| Crystal | System | Functional | Remark | Initial-state part of the Ti 2p3/2 shift (relative to the substrate's own line) [eV] |
|---|---|---|---|---|
| surface-hydroxylated anatase TiO2(001) (4.7 OH_t/nm²) | surface Ti atom (bonded to 6 O; 1.5 Å below the adsorbate-free surface's top heavy atom) beside intact adsorbed Si(nPr)Cl3, coverage 0.78 × 10¹⁴ cm⁻² | r2SCAN ΔSCF on r2SCAN+rVV10 geometries | its lab check passed, but had no case like this; the real surface's full reconstruction is left out; less sure for a transition metal in a compound | -0.41 |